IrSi (P21/c), (010) surface, 15.9 Å film by DFT-HSE06 (remark: doubtful: it includes the strain energy of another functional's geometry) → surface energy γ 2.36 J m⁻²
orthorhombic Zn$_5$Pd (Amm2, #38), (0 1 0) surface plane, slab thickness = 8.4 Å by MACE-MPA-0 (machine-learned potential) → surface energy γ 0.82 J m⁻²